Computed values

r2SCAN+rVV10 gives a substrate-free ZrO₂ film with a thickness of 8 cation layers, cut parallel to the (011) plane of the polar Pca21 crystal (polar axis c, with 2 × (O replaced by 2 F) on each face per 38 Å² cell) (remark: not checked against measurements; it may have no barrier to the lower form; only metastable) a mean QTAIM charge of the cations in cation plane 1 from the surface at the positive end of the polarization of 2.71 e, a mean QTAIM charge of the cations in cation plane 2 from the surface at the positive end of the polarization of 2.70 e, a mean QTAIM charge of the cations in cation plane 3 from the surface at the positive end of the polarization of 2.68 e, a mean QTAIM charge of the cations in cation plane 4 from the surface at the positive end of the polarization of 2.68 e, a mean QTAIM charge of the cations in cation plane 5 from the surface at the positive end of the polarization of 2.68 e and a mean QTAIM charge of the cations in cation plane 6 from the surface at the positive end of the polarization of 2.68 e.
r2SCAN+rVV10 predicts that a free-standing (010) slab of antipolar orthorhombic (Pbca) HfO₂ with 4 cation layers (indexed on a 10.0 × 5.2 × 5.0 Å cell, bare) (remark: not checked against measurements; it may have no barrier to the lower form; only metastable) has a mean cation Bader charge QB in cation layer 1 from the surface, averaged over the upper and lower faces of 2.57 e and a mean cation Bader charge QB in cation layer 2 from the surface, averaged over the upper and lower faces of 2.65 e.
r2SCAN+rVV10 gives a substrate-free Hf₀.₅Zr₀.₅O₂ film with a thickness of 8 cation layers, cut parallel to the (011) plane of the polar Pca21 crystal (polar axis c, Hf and Zr in alternate planes, 1×2 cell, with 1 × (O²⁻ added on the positive face and O²⁻ taken off on the negative face) per 75 Å² cell) (remark: not checked against measurements) a mean QTAIM charge of the cations in cation plane 1 from the surface at the positive end of the polarization of 2.59 e, a mean QTAIM charge of the cations in cation plane 2 from the surface at the positive end of the polarization of 2.66 e, a mean QTAIM charge of the cations in cation plane 3 from the surface at the positive end of the polarization of 2.67 e, a mean QTAIM charge of the cations in cation plane 4 from the surface at the positive end of the polarization of 2.67 e, a mean QTAIM charge of the cations in cation plane 5 from the surface at the positive end of the polarization of 2.67 e and a mean QTAIM charge of the cations in cation plane 6 from the surface at the positive end of the polarization of 2.66 e.
r2SCAN+rVV10 predicts that a free-standing rutile (P42/mnm) TiO₂(100) slab with 10 cation layers (bare) (remark: not checked against measurements) has a cation Bader charge averaged over cation layer 1 (layer 1 at the face with the higher vacuum level) of 2.28 e, a cation Bader charge averaged over cation layer 2 (layer 1 at the face with the higher vacuum level) of 2.35 e, a cation Bader charge averaged over cation layer 3 (layer 1 at the face with the higher vacuum level) of 2.36 e, a cation Bader charge averaged over cation layer 4 (layer 1 at the face with the higher vacuum level) of 2.36 e, a cation Bader charge averaged over cation layer 5 (layer 1 at the face with the higher vacuum level) of 2.36 e and a cation Bader charge averaged over cation layer 6 (layer 1 at the face with the higher vacuum level) of 2.36 e.